Simulation summary

With r2SCAN, we obtain for NH4BPO4F (space group P213) a slope of Eg versus pressure of 105 meV/GPa, a computed ∂Eg/∂(ln V) of -5.53 eV, a computed derivative of the smallest direct gap with respect to ln V of -5.52 eV and a bulk modulus B of 52.5 GPa.

Calculations on the Cu-Zn-In compound Cu4ZnIn (space group #216) with r2SCAN yield a Cu 3d projected DOS at the Fermi level (states/eV per Cu atom) of 0.13, a Zn 3d projected DOS at the Fermi level (states/eV per Zn atom) of 0.010, an In 5s projected DOS at the Fermi level (states/eV per In atom) of 0.073 and an In 5p projected DOS at the Fermi level (states/eV per In atom) of 0.86.

With r2SCAN, we obtain for As1 Cd1 F1 Mg1 O4 (space group #15) an electric field gradient (EFG) Vzz at magnesium nuclei of 0.96 ×10²¹ V/m², an asymmetry parameter of the electric field gradient at Mg of 0.86, a Mg NQCC (absolute value) of 4.62 MHz, a highest pure quadrupole resonance frequency of magnesium of 1.25 MHz, an electric field gradient (EFG) Vzz at cadmium nuclei of 13.4 ×10²¹ V/m² and an asymmetry parameter of the electric field gradient at Cd of 0.09.

With r2SCAN+rVV10, we obtain for TlCuZrTeS2 (space group Cmcm) a percentage of solar radiation absorbed by an opaque slab of 65 %, a visible light transmittance of a 10 nm film of 38 %, a width of the photon-energy range with hyperbolic dispersion of 0.00 eV and an average interband dielectric loss factor ε″ over the 800–2500 nm band of 1.6.